Calculated properties

HSE06 ΔSCF on r2SCAN geometries predicts that a nearest-neighbor As<sub>Ga</sub>–H<sub>i</sub> pair in ZB gallium(III) arsenide (charge +1, atom: As with 1 H at 1.53 Å, 3 Ga at 2.45 to 2.46 Å and 1 As at 3.05 Å, 1.5 Å from the defect) (remark: such values missed their lab check; one k-point can split like atoms by about 0.3 eV) has a ΔBE(As 3d) vs. defect-free bulk of 0.32 eV.